Calculated properties

At the r2SCAN+rVV10 level, Ru₂TeSe₃ [Pm] shows a Re ε_r at 633 nm wavelength of 10 and an imaginary part of the dielectric function at 633 nm of 18.